When one H2O molecule in amorphous SiOCN network in which 11% of the atoms are hydrogen (simulation cell Si₄₀O₄₀N₁₈C₁₀H₁₄) (at one cell's bottleneck, in a ring of 8 Si, 1 C, 2 N and 5 O atoms, centred 2.09 Å from the nearest atom of the undisturbed glass, closest contact H to O 1.72 Å) is calculated with rev-vdW-DF2 on r2SCAN+rVV10 geometries (remark: not checked against measurements; the glass is a bond-switching model; for the intact gas, which may also react with the glass), the energy barrier for permeation from the gas phase to the highest saddle point on the most favourable path through the glass is -0.08 eV and the diffusion barrier (highest point on the lowest-barrier path through the glass, relative to the lowest-energy site) is 0.59 eV.
When one triplet O2 molecule in densified vitreous SiO₂ (at one cell's bottleneck, in a ring of 9 Si and 9 O atoms, centred 2.08 Å from the nearest atom of the undisturbed glass, closest contact O to O 2.34 Å) is calculated with rev-vdW-DF2 on r2SCAN+rVV10 geometries (remark: not checked against measurements; the glass is a bond-switching model; the search can miss sites where the gas takes an electron or reacts; a lower path may be missing), the energy barrier for permeation from the gas phase to the highest saddle point on the most favourable path through the glass is 1.64 eV and the diffusion barrier (highest point on the lowest-barrier path through the glass, relative to the lowest-energy site) is 1.65 eV.
When one NH3 molecule in porous organosilicate glass (SiCOH) with a CH3:Si ratio of 2:3 (Si₂₇C₁₈O₄₅H₅₄ model) (at one cell's bottleneck, centred 1.75 Å from the nearest atom of the undisturbed glass, closest contact H to H 2.25 Å) is calculated with r2SCAN on r2SCAN+rVV10 geometries (remark: not checked against measurements; the glass is a bond-switching model; one of the path's saddles is unconfirmed, so the barrier may be too low), the energy barrier for permeation from the gas phase to the highest saddle point on the most favourable path through the glass is -0.02 eV and the diffusion barrier (highest point on the lowest-barrier path through the glass, relative to the lowest-energy site) is 0.18 eV.
When one NH3 molecule in Si₄O₅N₂ glass (at one cell's bottleneck, centred 2.31 Å from the nearest atom of the undisturbed glass, closest contact H to O 1.96 Å) is calculated with r2SCAN+rVV10 (remark: not checked against measurements; a learned potential made the glass; one of the path's saddles is unconfirmed, so the barrier may be too low), the energy barrier for permeation from the gas phase to the highest saddle point on the most favourable path through the glass is 0.27 eV, the diffusion barrier (highest point on the lowest-barrier path through the glass, relative to the lowest-energy site) is 1.48 eV and the ZPE correction to the activation energy of permeation is 0.11 eV.
When one Xe atom in PSG with a 1:8 P:Si atomic ratio (modeled as Si₃₂P₄O₇₄) is calculated with r2SCAN on r2SCAN+rVV10 geometries (remark: not checked against measurements; the glass is a bond-switching model; in some cells the gas only turns or shifts at the saddle, or counted from a lower form of the glass), the median E_a for permeation (highest transition state on the easiest route through the glass vs. the free gas, n = 5 cells) is 2.73 eV and the median migration energy E_m of 5 model cells (deepest site to the peak of the lowest-barrier path across the glass) is 2.39 eV.
We ran rev-vdW-DF2 on r2SCAN+rVV10 geometries on one triplet O2 molecule in amorphous SiO₂ with one OH group per six Si atoms (Si₃₆O₇₅H₆ model) (at one cell's bottleneck, centred 0.63 Å from the nearest atom of the undisturbed glass, closest contact O to H 1.97 Å) (remark: not checked against measurements; the glass is a bond-switching model; the search can miss sites where the gas takes an electron or reacts) and found that its energy barrier for permeation from the gas phase to the highest saddle point on the most favourable path through the glass is 0.73 eV and its diffusion barrier (highest point on the lowest-barrier path through the glass, relative to the lowest-energy site) is 0.97 eV.
We ran r2SCAN+rVV10 on one H2 molecule in H-free amorphous silicon oxycarbide with 9 at.% C (Si₄₂C₁₀O₆₄ model) (at one cell's bottleneck, in a ring of 9 Si and 9 O atoms, centred 2.41 Å from the nearest atom of the undisturbed glass, closest contact H to O 2.11 Å) (remark: not checked against measurements; the glass is a bond-switching model) and found that its energy barrier for permeation from the gas phase to the highest saddle point on the most favourable path through the glass is 0.11 eV, its diffusion barrier (highest point on the lowest-barrier path through the glass, relative to the lowest-energy site) is 0.24 eV and its ZPE correction to the activation energy of permeation is 0.08 eV.
We ran r2SCAN+rVV10 on one Ne atom in a-C:H with 36 at.% H (modeled as C₉₆H₅₄) (at one cell's bottleneck, centred 1.89 Å from the nearest atom of the undisturbed glass, closest contact Ne to H 1.99 Å) (remark: not checked against measurements; the glass is a bond-switching model) and found that its energy barrier for permeation from the gas phase to the highest saddle point on the most favourable path through the glass is 0.40 eV, its diffusion barrier (highest point on the lowest-barrier path through the glass, relative to the lowest-energy site) is 0.56 eV and its ZPE correction to the activation energy of permeation is 0.03 eV.
When one NO molecule in a-SiN:H ([H] = 20 at.%, cell composition Si₄₄N₆₂H₂₆) (at one cell's bottleneck, centred 1.8 Å from the nearest atom of the undisturbed glass, closest contact O to H 2.03 Å) is calculated with rev-vdW-DF2 on r2SCAN+rVV10 geometries (remark: not checked against measurements; the glass is a bond-switching model; bonds of the glass change; the search can miss sites where the gas takes an electron or reacts; for the intact gas, which may also react with the glass; the gas reacts beyond the saddle), the energy barrier for permeation from the gas phase to the highest saddle point on the most favourable path through the glass is 1.79 eV and the diffusion barrier (highest point on the lowest-barrier path through the glass, relative to the lowest-energy site) is 1.65 eV.
When one triplet O2 molecule in non-crystalline SiC hydrogenated to 42 at.% H (cell formula Si₄₀C₄₄H₆₀) (at one cell's bottleneck, centred 1.66 Å from the nearest atom of the undisturbed glass, closest contact O to H 1.99 Å) is calculated with rev-vdW-DF2 on r2SCAN+rVV10 geometries (remark: not checked against measurements; the glass is a bond-switching model; the search can miss sites where the gas takes an electron or reacts), the energy barrier for permeation from the gas phase to the highest saddle point on the most favourable path through the glass is 0.90 eV and the diffusion barrier (highest point on the lowest-barrier path through the glass, relative to the lowest-energy site) is 0.98 eV.
We ran PBE0-D3(BJ) on r2SCAN+rVV10 geometries on one triplet O2 molecule in hydrogenated amorphous silicon carbonitride (SiCN:H) with 39% H (modelled as Si36N22C28H54) (at one cell's bottleneck, in a ring of 12 Si, 5 C and 7 N atoms, centred 1.47 Å from the nearest atom of the undisturbed glass, closest contact O to H 2.00 Å) (remark: not checked against measurements; the glass is a bond-switching model; the search can miss sites where the gas takes an electron or reacts) and found that its energy barrier for permeation from the gas phase to the highest saddle point on the most favourable path through the glass is 1.15 eV and its diffusion barrier (highest point on the lowest-barrier path through the glass, relative to the lowest-energy site) is 1.38 eV.
We ran PBE0-D3(BJ) on r2SCAN+rVV10 geometries on one He atom in methyl-terminated OSG (SiCOH) with Me/Si = 1.0 (Si₂₂C₂₂O₃₃H₆₆ cell) (at one cell's bottleneck, in a ring of 14 Si and 14 O atoms, centred 1.59 Å from the nearest atom of the undisturbed glass, closest contact He to H 2.17 Å) (remark: not checked against measurements; the glass is a bond-switching model) and found that its energy barrier for permeation from the gas phase to the highest saddle point on the most favourable path through the glass is 0.22 eV and its diffusion barrier (highest point on the lowest-barrier path through the glass, relative to the lowest-energy site) is 0.25 eV.
We ran r2SCAN on r2SCAN+rVV10 geometries on one CH4 molecule in amorphous Si₂₈B₆P₄O₇₅ (BPSG, 3 B : 2 P : 14 Si) (at one cell's bottleneck, in a ring of 7 Si, 1 B, 3 P and 11 O atoms, centred 2.22 Å from the nearest atom of the undisturbed glass, closest contact H to O 2.15 Å) (remark: not checked against measurements; the glass is a bond-switching model) and found that its energy barrier for permeation from the gas phase to the highest saddle point on the most favourable path through the glass is 1.18 eV and its diffusion barrier (highest point on the lowest-barrier path through the glass, relative to the lowest-energy site) is 1.23 eV.
When one CO2 molecule in organosilicate glass (SiCOH) with 25% of its bridges as Si-CH₂-Si (Si₃₂C₁₆O₄₈H₃₂ model) (at one cell's bottleneck, in a ring of 7 Si and 7 O atoms, centred 2.45 Å from the nearest atom of the undisturbed glass, closest contact O to H 2.58 Å) is calculated with PBE0-D3(BJ) on r2SCAN+rVV10 geometries (remark: not checked against measurements; the glass is a bond-switching model), the energy barrier for permeation from the gas phase to the highest saddle point on the most favourable path through the glass is 0.20 eV and the diffusion barrier (highest point on the lowest-barrier path through the glass, relative to the lowest-energy site) is 0.59 eV.
We ran rev-vdW-DF2 on r2SCAN+rVV10 geometries on one Ne atom in Al₂O₃ glass (at one cell's bottleneck, in a ring of 4 Al and 4 O atoms, centred 1.62 Å from the nearest atom of the undisturbed glass, closest contact Ne to O 2.19 Å) (remark: not checked against measurements; a learned potential made the glass; bonds of the glass change) and found that its energy barrier for permeation from the gas phase to the highest saddle point on the most favourable path through the glass is 3.09 eV and its diffusion barrier (highest point on the lowest-barrier path through the glass, relative to the lowest-energy site) is 2.71 eV.
When one Kr atom in hydrogenated amorphous silicon carbon nitride (SiCN:H) with 21 at.% H (model composition Si₄₆N₃₂C₂₆H₂₈) (at one cell's bottleneck, in a ring of 8 Si, 4 C and 4 N atoms, centred 1.57 Å from the nearest atom of the undisturbed glass, closest contact Kr to H 2.20 Å) is calculated with r2SCAN on r2SCAN+rVV10 geometries (remark: not checked against measurements; the glass is a bond-switching model), the energy barrier for permeation from the gas phase to the highest saddle point on the most favourable path through the glass is 2.98 eV and the diffusion barrier (highest point on the lowest-barrier path through the glass, relative to the lowest-energy site) is 3.02 eV.